With r²SCAN+rVV10, we obtain for C14H7ClN4O5 [P-1] an average atomic basin volume of carbon from Bader analysis of 9.5 Å³, an average atomic basin volume of hydrogen from Bader analysis of 4.7 Å³, an average atomic basin volume of oxygen from Bader analysis of 15.4 Å³, an average atomic basin volume of nitrogen from Bader analysis of 12.4 Å³ and an average atomic basin volume of chlorine from Bader analysis of 29.8 Å³. With DFT (r2SCAN), we obtain for Sc3ZnIn2 [P4/mmm] an occupation n_5p per In atom of 2.5 and a band center ε_5p − EF of occupied In states of -2.58 eV. Calculations on Rh3PtGe4 [Pm] with DFT (r2SCAN) yield a lightness in the CIE L*a*b* color space of 77, a CIE 1976 a* coordinate of -2, a b* (CIELAB color) of 1 and a CIELAB chroma C* of 2. Calculations on Hg2In2ZrCl6 [C2/m] with r²SCAN+rVV10 yield an occupation n_3p per Cl atom of 5.4 and a band center ε_3p − E_VBM of occupied Cl states of -3.69 eV. Calculations on C12H12Ag2CoN8 [P-421c] with r²SCAN+rVV10 yield a pressure derivative of the band gap of -31.5 meV/GPa, a calculated dE_g/d ln V of 0.70 eV, a calculated V(∂Eg^dir/∂V) of 0.75 eV, a normalized volume derivative of the magnetic moment, (V/M)(dM/dV) of 0.01 and a bulk modulus of elasticity of 22.3 GPa. Calculations on Rb4LiCe3Te8 [R-3m] with r²SCAN+rVV10 yield a heat of formation of -1.42 eV per atom. Calculations on Na3Sc2RhO6 [C2/m] with DFT (r2SCAN) yield a NN Rh–O separation of 2.11 Å, a NN Sc–O separation of 2.12 Å and a NN Na–O separation of 2.36 Å. Calculations on Sc2Zn2Ge3 [C2/m] with DFT (r2SCAN) yield a bare plasma frequency ωpl of 3.00 eV, an rms band velocity at the Fermi level of 4.63 ×10⁵ m/s, a bulk resistivity × electron mean free path of 27.0 ×10⁻¹⁶ Ω m², a smallest intraband plasma frequency of 2.30 eV, a Drude plasma energy (maximum over directions) of 3.74 eV and a ρ × λ (best axis) of 18.2 ×10⁻¹⁶ Ω m². With r²SCAN+rVV10, we obtain for rock-salt PbTe [Fm-3m] a pressure derivative of the band gap of -48.4 meV/GPa, a calculated dE_g/d ln V of 2.17 eV, a calculated V(∂Eg^dir/∂V) of 2.17 eV and a bulk modulus of elasticity of 44.9 GPa. Experimentally, PbTe (Fm-3m) has a pressure slope of the gap of -70 meV/GPa and a bulk modulus of 39.76 GPa (NaCl-type, 298 K, adiabatic). Calculations on C6H16FeN2O6P2 [P-1] with r²SCAN+rVV10 yield an electron effective mass of 43.00 mₑ. Calculations on PbInCrCl6 [P312] with r²SCAN+U+rVV10 yield an electron effective mass of 3.30 mₑ. With DFT (r2SCAN), we obtain for Sc4Ge3 [I-43d] a principal component of the electric field gradient at the scandium site of -0.20 ×10²¹ V/m², an EFG asymmetry (Sc) of 0.00, an abs(CQ) for Sc of 1.05 MHz, a Sc NQR frequency ν_NQR (highest line) of 0.225 MHz, a principal component of the electric field gradient at the germanium site of 5.70 ×10²¹ V/m² and an EFG asymmetry (Ge) of 0.00. With DFT (r2SCAN), we obtain for Sc4CoGa [C2/c] a PDOS(EF) of scandium 3d orbitals per eV per atom of Sc of 0.68, a PDOS(EF) of cobalt 3d orbitals per eV per atom of Co of 0.25, a PDOS(EF) of gallium 4s orbitals per eV per atom of Ga of 0.018 and a PDOS(EF) of gallium 4p orbitals per eV per atom of Ga of 0.40. With hybrid DFT (HSE06), we obtain for Pt6InSb [P4/mmm] a bandgap calculated with spin–orbit coupling (SOC) of 0.00 eV. Calculations on TlSrMnBr5 [C2/c] with r²SCAN+U+rVV10 yield an absolute local spin moment on Mn including SOC of 4.43 μ_B. Calculations on Rb(H2SO4)(HSO4) [P21/c] with DFT (r2SCAN) yield an average QTAIM charge of Rb of 0.93 e, an average QTAIM charge of H of 0.67 e, an average QTAIM charge of S of 4.04 e and an average QTAIM charge of O of -1.38 e.